| crystal | symmetry | case | functional | remark | result | experiment |
|---|---|---|---|---|---|---|
| tetragonal MgTi2Sn | P4/mmm | point defect V_Mg⁰, 32-atom cell, from the pure elements | HSE | doubtful: it includes the strain energy of another functional's geometry | formation energy E_f 1.55 eV | - |
| tetragonal TiRu3Al2 | P4/mmm | - | r²SCAN | - | DOS within ~0.4 eV of EF 0.595 states/eV per atom | - |
| monoclinic chromium tetraphosphide (CrP4) | C2/c | (001) facet, 10.6 Å film | r²SCAN | doubtful | work function 4.92 eV | - |
| rhombohedral In3Al2PSb4(11-20) | R3m | 6.6 Å film | r²SCAN+D4+SOC | doubtful: it includes the strain energy of another functional's geometry | surface energy γ 0.63 J/m^2 | - |
| monoclinic WMo2STe5 | Cm | - | r²SCAN+rVV10 | - | E_form -0.34 eV atom⁻¹ | - |
| monoclinic LiCa2RuO6 | P2_1/c | point defect V_Ca⁰, 40-atom cell | PBEsol+DMFT | - | long-time d-shell moment in the paramagnet (maximum over sites) 0.417 Bohr magnetons; maximum instantaneous local moment of a d shell 1.722 Bohr magnetons | - |
| LaBiO3 | P21/c | (010) surface, 6.3 Å film | HISS+SOC | - | computed smallest valence-to-conduction band gap at the same k-point 4.010 eV | - |
| trigonal HfTa5C6 | P-3m1 | point defect Zr_Hf, 1 in 4 | HSE | - | DOS within ~0.4 eV of EF 0.252 states/eV per atom | - |
| trigonal Ba2CaRuFe2O9 | P-3m1 | - | r²SCAN+rVV10 | - | DOS within ~0.4 eV of EF 0.175 states/eV per atom; spin polarization around the Fermi energy 13.31 %; largest local spin magnetic moment μ_spin 3.578 Bohr magnetons | - |
| rhombohedral Y2Ga2Se | R-3m | - | r²SCAN-L | doubtful: it includes the strain energy of another functional's geometry | E_form -1.26 eV atom⁻¹ | - |
| tetragonal MgHfAl2 | P4/mmm | point defect V_Al⁰, 32-atom cell, from the pure elements | GGA-PBEsol | doubtful | formation energy E_f 1.91 eV | - |
| hexagonal CaFe6Ge6 | P6/mmm | point defect Mo_Fe, 1 in 18 | r²SCAN | doubtful: the run may have ended in a false, metastable or unconverged electronic or spin state | DOS within ~0.4 eV of EF 0.587 states/eV per atom; spin polarization around the Fermi energy 3.31 %; total spin magnetic moment of the cell 2.135 Bohr magnetons; largest local spin magnetic moment μ_spin 2.488 Bohr magnetons | - |
| rhombohedral SrNiH6(11-20) | R-3m | 9.3 Å film | HSE | - | computed smallest valence-to-conduction band gap at the same k-point 3.248 eV | - |
| BaScAgS2Se | Cmcm | (110) surface, 7.7 Å film | HSE | - | computed smallest valence-to-conduction band gap at the same k-point 2.899 eV | - |
| orthorhombic La2NTe | Cccm | point defect N_i⁰, 32-atom cell | BLYP | - | DOS within ~0.4 eV of EF 0.436 states/eV per atom | - |
| orthorhombic Fe5Co6Al(001) | Immm | 17.9 Å film | GGA-PBEsol | - | nearest-neighbor distance averaged over all atoms 2.400 Å; slab thickness between the outermost nuclei 15.97 Å; min. internuclear distance 2.329 Å | - |
| tetragonal SnSi4CGe4 | I-4m2 | point defect B_C, 1 in 5 | r²SCAN | - | substitution energy E_sub -1.28 eV | - |
| orthorhombic Ti4Pt3NiGe4 | Amm2 | point defect V_Ge⁰ (next to 1 Ni, 3 Pt and 6 Ti), 24-atom cell | HSE | doubtful | total spin magnetic moment of the cell 0.250 Bohr magnetons; largest local spin magnetic moment μ_spin 0.086 Bohr magnetons | - |
| monoclinic Na3AgAu2C6 | C2/m | - | GGA-PBEsol | - | average volume per atom 18.0 Å³ per atom | - |
| trigonal ZrTaC2 | P3m1 | point defect Sc_Ta (site 2 of 3), 1 in 9 | r²SCAN+SOC | - | DOS within ~0.4 eV of EF 0.242 states/eV per atom | - |
| Ag2TlAlS4 | I-4 | - | SG4 | - | computed maximum bandgap in the neighbourhood of the Fermi energy 1.254 eV; computed HOMO-LUMO gap 0.498 eV | - |
| Co5Ag3 | Imm2 | - | GGA-PBEsol | without LO-TO splitting | maximum zone-center phonon frequency (no LO-TO splitting) 273 1/cm | - |
| monoclinic YScTa2O8 | P2 | - | HSE | - | computed bandgap energy 5.84 eV | - |
| rhombohedral Ti3N | R-3c | - | LDA | - | DOS within ~0.2 eV of EF 0.818 states/eV per atom | - |
| rhombohedral Cu4Al3(11-20) | R3m | 6.8 Å film | r²SCAN | - | DOS within ~0.2 eV of EF 0.287 states/eV per atom | - |
| Co3Si | P63/mmc | Pb substituting for Co, 1 in 18 | r²SCAN | - | substitution energy E_sub 3.82 eV | - |
| tetragonal PdCuSn(001) | I4/mmm | 6.8 Å film | HSE | doubtful: it includes the strain energy of another functional's geometry | surface energy γ 0.76 J/m^2 | - |
| trigonal Hf3ZrBi2As2 | P3m1 | - | PET-OMat-S (machine-learned potential) | - | average volume per atom 23.0 Å³ per atom | - |
| monoclinic Cs2Hg3Se4 | C2/m | - | evGW0@PBEsol | - | computed maximum bandgap in the neighbourhood of the Fermi energy 1.992 eV; computed HOMO-LUMO gap 1.992 eV | Cs2Hg3Se4 (Ibam): band gap 2.1 eV |
| monoclinic Co5IrPd6 | Cm | close pair | GGA-PBEsol | doubtful | total spin magnetic moment of the cell 22.79 Bohr magnetons | - |
| Ba2SeTe | R-3m | (11-20) surface, 4.8 Å film | HSE | - | E_vac − E_CBM 1.67 eV | - |
| cubic perovskite potassium copper fluoride | - | point defect V_F⁰, 40-atom cell, from the pure elements | GGA-PBEsol | - | formation energy E_f 2.97 eV | - |